1. SiH2Cl2 adsorbed on a silicon-terminated C54 TiSi2(111) surface already carrying 4.4 CH3CH(CH3)O per square nanometer, surface cell area 1.36 nm²: optB88-vdW//rev-vdW-DF2 (remark: the same calculation in rev-vdW-DF2 missed its lab check on clean surfaces; the surface itself rearranges; the layer rearranges into a lower form than its reference; an adsorbed state may be short-lived; the search may have missed a lower arrangement of the layer) adsorption energy (negative if bound) -0.37 eV
2. O vacancy near the interface of m-ZrO2(001) on a-SiO2, at a depth of 1.9 Å in amorphous SiO2 from interface 2, 2-fold coordinated by Si: HSE06 (remark: one site in one model; not converged with the cell's size; this method missed its lab check) transition level above valence band of monoclinic ZrO2 (+2/0) 2.78 eV, transition level below conduction band of monoclinic ZrO2 (+2/0) 2.43 eV, transition level above valence band of amorphous SiO2 (+2/0) 3.40 eV, transition level below conduction band of amorphous SiO2 (+2/0) 4.08 eV
3. zinc-blende ZnS [F-43m], Na_Zn–Na_Zn center, charge state 0: r²SCAN (remark: such values missed their lab check, which had only other elements) initial-state S 2p binding-energy shift from the perfect crystal (one atom 4.5 Å from the defect's centre) 0.10 eV, initial-state S 2p binding-energy shift from the perfect crystal (mean over 2 atoms 4.9 Å from the defect's centre) 0.39 eV, initial-state Zn 2p binding-energy shift from the perfect crystal (one atom 5.0 Å from the defect's centre) 1.02 eV, initial-state S 2p binding-energy shift from the perfect crystal (one atom 5.3 Å from the defect's centre) -0.70 eV
4. Si-Si bond cleavage in Si(SiH3)(OH)2-SiH3 (a cluster model of silicon) by OH⁻ in aqueous solution, no extra explicit H2O, [etchant] = 1 M, associative mechanism: ωB97M-V/SMD//B3LYP-D4 (remark: this method missed its lab check; with so few waters the separated reactants lie too high, so the etchant seems too reactive) Gibbs energy of the reactant complex relative to the separated reactants (25 °C) -55.5 kJ/mol, Gibbs energy of the first transition state relative to the separated reactants (Si-O forms, 25 °C) -3.3 kJ/mol, Gibbs energy of the first intermediate relative to the separated reactants (adduct, 25 °C) -46.4 kJ/mol, Gibbs energy of the second transition state relative to the separated reactants (Si-Si breaks, 25 °C) -46.3 kJ/mol, Gibbs energy of the second intermediate relative to the separated reactants (with the bond broken and a new group on the center, 25 °C) -77.5 kJ/mol, Gibbs energy of the third transition state relative to the separated reactants (H transfer, 25 °C) -70.7 kJ/mol
5. F-covered SiO2(0001) (α-quartz, 9.7 F/nm²), etch step (*O)2SiF2 + HF(g) + H2O(g) → (*O)SiF3 + *OH + H2O(g) (HF breaking the Si-O back bond, with H2O as the proton's relay), 1.44 nm² surface cell: r2SCAN+rVV10 (remark: the saddle may be that of another motion) Si-F distance at the transition state (a bond that the reaction forms) 1.66 Å, O-H distance at the transition state (a bond that the reaction forms, shorter of two) 0.97 Å, O-H distance at the transition state (a bond that the reaction forms, longer of two) 1.09 Å, F-H distance at the transition state (a bond that the reaction breaks) 1.95 Å, O-H distance at the transition state (a bond that the reaction breaks) 1.37 Å, Si-O distance at the transition state (a bond that the reaction breaks) 1.82 Å
6. bilayer of WSiGeN4 (N-Si-N-W-N-Ge-N from the bottom) on WSiGeN4 (N-Ge-N-W-N-Si-N from the bottom) in AbBcBbA BaAcAaB stacking, bottom-up stacking notation, uppercase anions: rev-vdW-DF2 (remark: not checked against measurements) valence band maximum relative to the vacuum above -5.674 eV, conduction band minimum relative to the vacuum above -4.045 eV
7. atomically adsorbed chlorine on O-covered Mo3Si(110) (Si-terminated, initial O coverage 5.9 per nm²), surface cell area 1.35 nm²: RPBE//rev-vdW-DF2 (remark: the same calculation in rev-vdW-DF2 missed its lab check on clean surfaces) adsorption energy (negative if bound) -2.94 eV, change in adsorption energy from the clean surface (positive if weaker) -0.07 eV
8. polar orthorhombic HfO2 [Pca21], F_O–Sc_Hf center, charge +1, spin 1/2, on the O site with 3 Hf at a mean 2.10 Å, about C1 symmetry, nucleus: O with 4 Hf at 2.14 to 2.24 Å, 2.69 Å from the atom with the most spin: r2SCAN on HSE06 geometries (remark: a lower, rearranged state exists; the electron may be partly the host's own) quadrupole coupling eQVzz/h of ¹⁷O -1.79 MHz, net spin on the atom (in its Voronoi cell) 0.023 electrons
9. Pt at the Σ13 symmetric tilt grain boundary of bcc Mo with boundary plane (431) and tilt axis [-111], solute on the Mo site 1.7 Å away from the interface plane, boundary area of 1.01 nm² per solute atom: r²SCAN (remark: this method missed its lab check) segregation energy from a substitutional site in bulk Mo (negative if bound) -0.67 eV
10. amorphous In-Ga-Zn oxide (In:Ga:Zn = 10:1:1), In atom (with a share of the trapped electrons; neighbours O at 2.06, 2.15, 2.30 and 2.40 Å; H at 1.75 Å; nearest metal Ga at 3.24 Å; 1.75 Å from the defect) at an O vacancy with one H 2.7 Å away (charge -1; as H on metal; the missing O was bonded to 3 In; the metals nearest to the vacant site are Ga at 1.6 Å, In at 2.1 Å, In at 2.1 Å, In at 2.2 Å and In at 3.9 Å): r²SCAN (remark: not checked against measurements; a learned potential made the glass; it may ionize in a larger cell; metals trap two of the electrons, and in HSE06 such forms are almost never as stable as charge +1; without the cell's charged background, about 0.2 eV higher per unit of positive charge; with the core hole its sign may differ) initial-state In 1s binding-energy shift (relative to its element's mean in the defect-free film) 0.32 eV, initial-state In 1s binding-energy shift (relative to the same atom without the defect) 0.50 eV
11. Ag at the (11-24)[1-100] symmetric tilt grain boundary in hcp Ru, substitutional solute on the Ru site, 1.55 atoms nm⁻²: LAK + Landauer transport (remark: the same calculation in r2SCAN missed its lab check on pure metals' clean boundaries; may not be converged) specific resistance added to the clean boundary's -0.060 fΩ m², specific resistance 0.689 fΩ m², mean electron reflection probability 54.9 %, Landauer conductance per area 0.7970 ×10¹⁵ S/m²
12. adsorbate-free Ir(111), band of the C-H stretch of CH3 bonded to N (the higher in wavenumber of 2 such; 2 modes per cell) at the reacting site before the step SiMe3* → SiMe2* + Me* (earlier: SiMe3(NMe2) dissociates at its bond to NMe2), cell area 1.0 nm²: rev-vdW-DF2 mean length of the stretching bonds 1.105 Å
13. Si0.5Ge0.5(100) with every dimer's Si capped by OH and its Ge by H, the OH groups on alternate sides of the row, gain peak (mostly the antisymmetric deformation of CH3 bonded to Si) in the infrared difference spectrum (after less before, reacting groups only, field normal to the surface, 20 cm-1 line width) of the step O-H* + SiMe3(NMe2) → O-SiMe3* + HNMe2, cell area 1.2 nm²: r2SCAN+rVV10 (remark: one random arrangement of the alloy; the product may have lower forms) harmonic wavenumber 1445 cm-1
14. reaction Hf(CH3O)(MeCp)2(CH3)* + H* → Hf(MeCp)2(CH3)* + CH3OH* on Hf/N-terminated HfN(100): harmonic transition-state theory on r2SCAN+rVV10//rev-vdW-DF2 (remark: the same calculation in rev-vdW-DF2 missed its lab check on barriers; the barrier may be far too high, as the path may not begin at the reactant's lowest pose) log10 of the forward rate constant in s⁻¹ (200 °C, per site at unit coverages) -20.3, log10 of the forward rate constant in s⁻¹ (300 °C, per site at unit coverages) -14.6, log10 of the forward rate constant in s⁻¹ (400 °C, per site at unit coverages) -10.6, log10 of the backward rate constant in s⁻¹ (300 °C, per site at unit coverages) 3.7
15. amorphous In-Ga-Zn oxide (In:Ga:Zn = 1:3:2), O atom (bonded to 1 In, 1 Ga and 1 Zn; 3.26 Å from the defect) at an O vacancy holding two H (charge 0; as two H on metals; the missing O was bonded to 2 Ga and 2 Zn; nearest metals Zn at 1.9 Å, Ga at 2.0 Å, Ga at 2.1 Å, Zn at 2.4 Å and Zn at 3.4 Å): r²SCAN (remark: not checked against measurements; a learned potential made the glass; with the core hole its sign may differ) initial-state O 1s binding-energy shift (relative to its element's mean in the defect-free film) -0.13 eV, initial-state O 1s binding-energy shift (relative to the same atom without the defect) -0.05 eV
16. wurtzite BeO [P63mc], vacancy of O next to a vacancy of O, charge +2, atom: Be with 3 O at 1.59 to 2.06 Å and 1 Be at 2.25 Å, 1.4 Å from the defect: r2SCAN ΔSCF (remark: such values missed their lab check, which had only other elements; functionals differ on Be's initial-state shifts) initial-state part of the Be 1s shift (relative to the perfect crystal) 1.62 eV, final-state (screening) part of the Be 1s shift (relative to the perfect crystal) -0.77 eV
17. cubic Ru1 Ti1 [Pm-3m, no. 221], potassium-on-titanium substitution, chemical-potential range limited by precipitation of the pure elements or by vacancies forming spontaneously, without other compounds as competing phases: r²SCAN (remark: not checked against measurements; may not be converged with the cell's size) solution energy (Ru-rich, K from bulk K) 5.23 eV, solution energy (Ti-rich, K from bulk K) 6.93 eV
18. BN [F-43m], C_B–Mg_B center, charge +1, spin 1/2, about Cs symmetry, nucleus: N with 3 B at 1.52 to 1.53 Å and 1 Mg at 1.85 Å, with the most spin: DD-PBE0 on HSE06 geometries isotropic ¹⁴N hyperfine coupling a 22.3 MHz, axial ¹⁴N hyperfine coupling b (A∥ = a + 2b) 24.2 MHz, quadrupole coupling eQVzz/h of ¹⁴N 1.00 MHz, net spin on the atom (in its Voronoi cell) 0.423 electrons
19. beta-Ga2O3 [C2/m], C on O's site next to a vacancy of O, on the O site with 3 Ga neighbours at a mean 1.91 Å and the O site with 4 Ga neighbours at a mean 2.01 Å, net spin 1 μB at charge -1 and 0 μB at charge -2, in a metastable form at charge -2: HISS (remark: one charge is never the lowest (negative U); the host also self-traps holes; such values missed their lab check) vertical emission energy if radiative (hole capture at charge -2) 3.43 eV
20. single Pt adatom at a type-A step edge (square microfacet) of Ag(111): transition-state theory on RPBE with r2SCAN+rVV10's prefactor (remark: the same calculation in r2SCAN+rVV10 missed its lab check on barriers; the adatom is metastable, as it's lower once it enters or rearranges the surface; the prefactor is assumed, and may be tenfold off) rate per path of descending the step by exchange (25 °C) 3.7e+10 s⁻¹
21. fourth intermediate in the aqueous oxidation of the In-P bond of In(OH)2(H2O)-PH2 (a cluster model of InP) by H2O2, 3 further explicit waters, etchant at 1 mol/L, multistep oxidation; at this point: with the bond whole and a new group other than water on the metal after the oxidant has split: ωB97M-V/SMD//B3LYP-D4 In-P Wiberg bond order (bond to the leaving group) 0.58, intrinsic atomic orbital charge on the leaving P 0.77 e
22. polar orthorhombic (Pca21) ZrO2 with La on 6.25% of the cation sites, Sc on 6.25% of the cation sites and compensating vacancies on 3.12% of the O sites, stress-free, one quasi-random Zr28La2Sc2O62 cell, uniform polarization reversal with the polar and spacer layers swapping roles: r²SCAN (remark: the same calculation in r2SCAN+rVV10 missed its lab check; a more distorted form of the stress-free polar phase is lower; includes an atom's hop to another site; real films switch at far lower fields) intrinsic coercive field from the path's steepest slope (forward) 6.5 MV/cm, intrinsic coercive field from the path's steepest slope (backward) 5.7 MV/cm
23. gaseous Y(OAc)3, name: tris(acetato)yttrium: PBE0-D3(BJ)//ωB97X-D3(BJ) (remark: not checked against measurements; the ion is at best metastable) adiabatic electron affinity -0.21 eV, anion vertical detachment energy 0.62 eV
24. Cl on O's site in amorphous InGaZnO4 (cooled at 270 K/ps), at an O site originally bonded to Ga at 1.82 Å, In at 2.14 Å, In at 2.32 Å: HISS (remark: a learned potential made the glass; not checked against measurements; one site in one model; one of its charges may have a lower form; includes a lasting rearrangement of the glass) transition level below conduction band (+1/-1) -0.28 eV